When Rb$_6$Fe$_6$SnSi$_{17}$O$_{48}$ (space group P1, triclinic) is calculated with r2SCAN+U, the magnetization M is 0.00 μB/atom. When Hf$_6$Sn$_3$C$_4$ (space group P6$_3$/mmc, hexagonal) is calculated with DFT (PBEsol), the magnetization M is 0.00 μB/atom. When Mg$_2$HfTi$_2$CN$_4$ (space group R-3m, rhombohedral) is calculated with DFT (r2SCAN), the magnetization M is 0.00 μB/atom. We ran DFT (r2SCAN) on Rb$_3$TaO$_4$ (space group P2$_1$3, cubic) and found that its magnetization M is 0.00 μB/atom. When Mg$_9$Zn$_2$O$_{10}$(OH)F (space group P2$_1$/m, monoclinic) is calculated with r2SCAN+rVV10, the magnetization M is 0.00 μB/atom. When Tl$_8$Ru$_8$O$_{27}$ (space group C2, monoclinic) is calculated with r2SCAN+U, the magnetization M is 0.00 μB/atom. We ran DFT (r2SCAN) on Hf$_4$Os$_5$Si (space group P4/mmm, tetragonal) and found that its magnetization M is 0.00 μB/atom. We ran DFT (r2SCAN) on NiIr (space group Pnma, orthorhombic) and found that its magnetization M is 0.61 μB/atom. We ran DFT (r2SCAN) on LuFe$_2$SiC (space group Cmcm, orthorhombic) and found that its magnetization M is 0.00 μB/atom. We ran r2SCAN+rVV10 on Cd$_3$PtS$_4$ (space group P-43m, cubic) and found that its magnetization M is 0.00 μB/atom. When Ti$_2$Al$_5$Ge (space group Cmmm, orthorhombic) is calculated with DFT (r2SCAN), the magnetization M is 0.00 μB/atom. When perovskite SmTiO$_3$ is calculated with DFT (r2SCAN) (remark: 4f moments left out; the magnetic order is undecided), the magnetization M is 0.20 μB/atom. We ran DFT (r2SCAN) on Sm$_4$IrTl (space group F-43m, cubic) (remark: 4f moments left out) and found that its magnetization M is 0.00 μB/atom. We ran r2SCAN+rVV10 on GeSi7 (space group I-42m) and found that its magnetization M is 0.00 μB/atom. We ran r2SCAN+D4 on SbO2(OH)·H2O (space group Pc) and found that its magnetization M is 0.00 μB/atom. We ran DFT (r2SCAN) on PdTi39N40 (space group I4) and found that its magnetization M is 0.00 μB/atom. When Hf$_{15}$N$_{16}$ (space group Im-3m, cubic) is calculated with DFT (r2SCAN), the magnetization M is 0.00 μB/atom. When Cu$_9$Al (space group Pbcm, orthorhombic) is calculated with DFT (r2SCAN), the magnetization M is 0.00 μB/atom. When CsTiNbVW$_8$Si$_{22}$N$_{44}$ (space group Pm, monoclinic) is calculated with DFT (r2SCAN), the magnetization M is 0.00 μB/atom. We ran r2SCAN+rVV10 on RbLiSn$_2$ (space group I4$_1$/acd, tetragonal) and found that its magnetization M is 0.00 μB/atom. When KTi5Se8 (space group C2/m, no. 12) is calculated with DFT (r2SCAN) (remark: the magnetic order is undecided), the magnetization M is 0.00 μB/atom. When LiNiIn$_2$ (space group Fm-3m, cubic) is calculated with r2SCAN+rVV10, the magnetization M is 0.00 μB/atom. We ran DFT (r2SCAN) on ScGaO3 (space group R-3) and found that its magnetization M is 0.00 μB/atom. We ran DFT (r2SCAN) on Zn$_{12}$As$_7$Te$_2$ (space group Cm, monoclinic) and found that its magnetization M is 0.00 μB/atom.